DFT results

We ran r2SCAN+rVV10 on substitutional Sb on the Bi site (SbBi) in orthorhombic BiCrO₃ (sublattice concentration 1/8) (remark: not the ground state) and found that its net spin magnetic moment per cell is 24 Bohr magnetons and its maximum local spin moment is 2.555 Bohr magnetons. We ran r2SCAN on a neutral As-on-Se antisite defect (AsSe) (site 3 of 4) in AgTl₂AsSe₄ [No. 1] (32-atom simulation cell) and found that its net spin magnetic moment per cell is 1 Bohr magnetons and its maximum local spin moment is 0.194 Bohr magnetons. We ran AM05 on substitutional In on the Co site (InCo) in Mn₂CoAl [No. 216] (sublattice concentration 1/8) (remark: doubtful) and found that its net spin magnetic moment per cell is 52.08 Bohr magnetons and its maximum local spin moment is 3.246 Bohr magnetons. When N substituting for O (site 1 of 3) in SrCaAl4O8 [Imm2] (1 in 24) is calculated with LDA, the net spin magnetic moment per cell is 1 Bohr magnetons and the maximum local spin moment is 0.693 Bohr magnetons. We ran PBEsol on substitutional Cu on the Pd site (CuPd) (site 5 of 5) in MnPd₁₂Au₃ [No. 123] (sublattice concentration 1/24) (remark: doubtful) and found that its net spin magnetic moment per cell is 9.567 Bohr magnetons. When substitutional As on the O site (AsO) (site 1 of 4) in Ba₂ZnO₃ [No. 15] (sublattice concentration 1/12) is calculated with PBEsol (remark: doubtful), the net spin magnetic moment per cell is 0.500 Bohr magnetons and the maximum local spin moment is 0.166 Bohr magnetons. When substitutional Sb on the Se site (SbSe) in a sheet of Ga₂SeS (sublattice concentration 1/8) is calculated with r2SCAN, the net spin magnetic moment per cell is 1 Bohr magnetons and the maximum local spin moment is 0.224 Bohr magnetons. When substitutional Si on the vanadium site (Si_{V}) in alpha-Cu₃V₂O₈ [No. 2] (sublattice concentration 1/4) is calculated with vdW-DF (remark: doubtful: the moment doesn't fit the electron count, so bands are partly filled on this k-mesh), the net spin magnetic moment per cell is 3.99 Bohr magnetons and the maximum local spin moment is 0.534 Bohr magnetons. When a neutral Ga vacancy (site 4 of 4) in Ga2AlP3 [Cm] (36-atom cell) is calculated with r2SCAN (remark: doubtful: the moment doesn't fit the electron count, so bands are partly filled on this k-mesh), the net spin magnetic moment per cell is 2.773 Bohr magnetons and the maximum local spin moment is 0.374 Bohr magnetons. We ran PBEsol on the neutral F vacancy (VF) in ZnTiF₆ [No. 225] (32-atom simulation cell) and found that its net spin magnetic moment per cell is 1 Bohr magnetons and its maximum local spin moment is 0.418 Bohr magnetons. We ran PBEsol on a neutral Zn-on-Cu antisite defect (ZnCu) in Sr₂CuZn₂Sb₃ [No. 194] (48-atom simulation cell) (remark: doubtful: the moment doesn't fit the electron count, so bands are partly filled on this k-mesh) and found that its net spin magnetic moment per cell is 0.654 Bohr magnetons and its maximum local spin moment is 0.047 Bohr magnetons. We ran HSE06 on a neutral In vacancy (site 4 of 4) in In2GaP2As [Cm] (36-atom cell) (remark: doubtful) and found that its net spin magnetic moment per cell is 1 Bohr magnetons.